Crystal & Space group & System & Theory & Remark & Formation enthalpy [eV] \\
\hline
Pd₉ZnBi₂ intermetallic & P4/mmm, #123 & neutral Pd-on-Bi antisite defect (Pd_Bi), 24-atom cell, from the pure elements & DFT (LDA) & doubtful: it includes the strain energy of another functional's geometry & 1.88 \\
B1 Na3 S3 & C2/c, #15 & neutral Na-site vacancy (V_Na) (site 1 of 2), 28-atom cell, from the pure elements & vdW-DF-cx & doubtful: it includes the strain energy of another functional's geometry & 3.04 \\
gold bismuth antimonide (AuBi₂Sb) & R-3m, #166 & neutral Bi-site vacancy (V_Bi), 28-atom cell, from the pure elements & optB88-vdW & doubtful: it includes the strain energy of another functional's geometry & 1.16 \\
Ti3CrC4 & R-3m & neutral C vacancy (next to 3 Cr and 3 Ti), 32-atom cell, from the pure elements & DFT-r2SCAN & - & 0.27 \\
GaAlBi₂ intermetallic & R3m, #160 & neutral H in an interstitial position (Hᵢ), 28-atom cell, from the pure elements & DFT (LDA) & doubtful: it includes the strain energy of another functional's geometry & 0.73 \\
MgRh₂Pt intermetallic & P4/mmm, #123 & neutral Rh-site vacancy (V_Rh), 32-atom cell, from the pure elements & PET-OMAD-S (machine-learned potential) & - & 1.29 \\
manganese oxide (MnO₂) & Pnnm, #58 & neutral F in an interstitial position (Fᵢ), 24-atom cell, from the pure elements & DFT-PBEsol & - & 3.04 \\
CuAlSeTe & I212121 & neutral Cu vacancy, 32-atom cell, from the pure elements & r2SCAN+SOC & doubtful: it includes the strain energy of another functional's geometry & 0.32 \\
BaMgAu2Zn2 & C2/m & neutral O interstitial, 24-atom cell, from the pure elements & r2SCAN+D3(BJ)-ATM & - & -3.48 \\
TaPt₇ intermetallic & C2/m, #12 & neutral O in an interstitial position (Oᵢ), 32-atom cell, Ta-rich & DFT-PBEsol & - & 1.50 \\
Ti₆FeIn₂ intermetallic & P-62m, #189 & neutral Ti-site vacancy (V_Ti) (13-fold site), 27-atom cell, from the pure elements & DFT (LDA) & doubtful: it includes the strain energy of another functional's geometry & 2.06 \\
Br3 Hg2 Te1 & P2₁/c, #14 & neutral Te-site vacancy (V_Te), 24-atom cell, from the pure elements & r2SCAN+rVV10 & doubtful: it includes the strain energy of another functional's geometry & 1.35 \\
strontium palladium phosphide (SrPd₃P) & C2/m, #12 & neutral P self-interstitial (Pᵢ), 30-atom cell, from the pure elements & DFT-HSE06 & doubtful: it includes the strain energy of another functional's geometry & 0.81 \\
barium magnesium tin antimonide (Ba₂Mg₄Sn₃Sb) & P-4m2, #115 & neutral Ba self-interstitial (Baᵢ), 30-atom cell, from the pure elements & PET-OMAD-S (machine-learned potential) & - & 2.36 \\
indium gallium aluminum nitride (InGa₄Al₃N₈) & Pm, #6 & neutral Ga-site vacancy (V_Ga) (site 4 of 4), 64-atom cell, from the pure elements & SCAN+rVV10 & doubtful: it includes the strain energy of another functional's geometry & 7.36 \\
titanium vanadium molybdenum nitride (Ti₂VMo₅N₄) & Pmm2, #25 & neutral N self-interstitial (Nᵢ), 24-atom cell, from the pure elements & DFT-PBEsol & - & -3.05 \\